Calculated properties

* LiIn(TeO3)2 in P3: HSE06 computed lowest direct bandgap 5.15 eV
* MgBeN in R-3m: r2SCAN+rVV10 transparency bandwidth above the lowest plasmon energy 1.28 eV, bandwidth of hyperbolic dispersion 1.58 eV, C* (CIE L*C*h) 8, lightness in CIE L*a*b* colour space 80, color coordinate a* -2, b* value 8
* RbPtSb in P21/c: r2SCAN+rVV10 magnetic moment per atom 0.0 μ_B/atom
* CeCu2P2 in P-3m1, temperature: 600: a constant relaxation time in r2SCAN with spin-orbit coupling Seebeck coefficient S at 600 K and zero doping 378 μV K⁻¹
* NaPd3H2 in Cmmm: r2SCAN D_calc 7.85 g/cc, signed distance to the hull of all other phases (positive above) 16 meV per atom, crystal binding energy relative to isolated atoms 3.19 eV/atom, total density of states (TDOS) at EF 0.19 per eV per atom
* LuMgF5 in P212121: r2SCAN (remark: without LO-TO splitting) highest optical phonon frequency at Γ 578 cm-1
* KBaCl3 in P3m1: r2SCAN high-frequency dielectric constant ε∞ (r2SCAN) 2.62
* TaNbSe2Cl2 in Pmn21: HSE06 computed lowest direct bandgap 1.37 eV